Formula & Symmetry & Functional & Result \\
\hline
C8H8Cl2CoN2S2 & C2/c & r2SCAN+rVV10 & average N vibrational frequency ω$_{av}$ 662 1/cm; average H vibrational frequency ω$_{av}$ 1688 1/cm; average Co vibrational frequency ω$_{av}$ 188 1/cm; average C vibrational frequency ω$_{av}$ 863 1/cm; average S vibrational frequency ω$_{av}$ 280 1/cm; average Cl vibrational frequency ω$_{av}$ 146 1/cm \\
cubic Cd$_{3}$ZnO$_{4}$ (cadmium zinc oxide) & P$\bar{4}$3m, No. 215 & DFT (r2SCAN) & average Cd vibrational frequency ω$_{av}$ 119 1/cm; average Zn vibrational frequency ω$_{av}$ 176 1/cm; average O vibrational frequency ω$_{av}$ 405 1/cm \\
tetragonal BaMn$_{2}$V$_{2}$O$_{8}$ (barium manganese vanadium oxide) & I4$_{1}$/acd, No. 142 & r2SCAN+U & average Ba vibrational frequency ω$_{av}$ 90 1/cm; average Mn vibrational frequency ω$_{av}$ 190 1/cm; average V vibrational frequency ω$_{av}$ 415 1/cm; average O vibrational frequency ω$_{av}$ 416 1/cm \\
cubic Er$_{4}$Rh$_{7}$Sb$_{6}$ (erbium rhodium antimonide) & Im$\bar{3}$m, No. 229 & DFT (r2SCAN) & average Er vibrational frequency ω$_{av}$ 95 1/cm; average Rh vibrational frequency ω$_{av}$ 133 1/cm; average Sb vibrational frequency ω$_{av}$ 151 1/cm \\
orthorhombic Ca$_{3}$InN$_{3}$ (calcium indium nitride) & Cmcm, No. 63 & DFT (r2SCAN) & average Ca vibrational frequency ω$_{av}$ 214 1/cm; average In vibrational frequency ω$_{av}$ 141 1/cm; average N vibrational frequency ω$_{av}$ 390 1/cm \\
orthorhombic chromium antimony triselenide (CrSbSe$_{3}$) & Pnma, No. 62 & r2SCAN+rVV10 & average Cr vibrational frequency ω$_{av}$ 222 1/cm; average Sb vibrational frequency ω$_{av}$ 104 1/cm; average Se vibrational frequency ω$_{av}$ 148 1/cm \\
cubic Sc-Cu-In compound ScCu$_{4}$In & F$\bar{4}$3m, No. 216 & DFT (r2SCAN) & ⟨ω$_{ph}$⟩ 161 1/cm; Debye characteristic temperature from the first moment of the phonon spectrum 308 K; width of the largest phonon bandgap 9 1/cm; zero-point energy correction 29.9 meV per atom; isochoric specific heat capacity (298 K) 0.342 J/(g K) \\
rhombohedral TlYbS$_{2}$ (thallium ytterbium sulfide) & R$\bar{3}$m, No. 166 & DFT (r2SCAN) & ⟨ω$_{ph}$⟩ 136 1/cm; Debye characteristic temperature from the first moment of the phonon spectrum 262 K; width of the largest phonon bandgap 39 1/cm; zero-point energy correction 25.4 meV per atom; isochoric specific heat capacity (298 K) 0.216 J/(g K) \\